Simulation summary

formula  symmetry  system  functional  remark  (2+/+) defect level above the top of the valence band [eV]  shift per unit pressure of the (+2/+1) defect level measured from the valence band edge, ET − EV [meV/GPa]  pressure coefficient of the (+2/+1) transition level relative to the conduction band, as depth below the CBM [meV/GPa]
monoclinic HfO2  P21/c  Sn on Hf's site next to W on Hf's site, in its lowest form at each charge  DFT-r2SCAN  its two charges lie on unlike sites or axes; not checked against measurements  2.34  0  5